a film of a-Lu$_2$O$_3$ on SiGe was studied in r²SCAN (remark: a learned potential made the glass; this method failed its lab check), where its insulator density equals 9.266 g/cm³ and its insulator's optical permittivity equals 3.665.